DFT results

Crystal & Symmetry & Case & Method & Result \\
\hline
NbWMo & Fmm2 & (010) surface, 6.8 Å film & DFT-PBEsol & mean distance to the nearest neighbour 2.710 Å; distance between the film's outermost nuclei 4.599 Å; shortest distance between two atoms 2.677 Å \\
Ga2AlAs3 & Imm2 & (100) surface, 6.0 Å film & DFT-r2SCAN & mean distance to the nearest neighbour 2.438 Å; distance between the film's outermost nuclei 4.469 Å; shortest distance between two atoms 2.422 Å \\
rhombohedral Sb2Te3 & R-3m & atomically thin sheet, 2L & PBE+D3(BJ) & mean distance to the nearest neighbour 3.028 Å; height between the outermost atoms 17.40 Å; mean spacing of the layers 10.02 Å \\
theta-Al2O3 & - & (100) slab, 17.4 Å slab & DFT-r2SCAN & mean distance to the nearest neighbour 1.783 Å; distance between the film's outermost nuclei 15.33 Å; shortest distance between two atoms 1.744 Å \\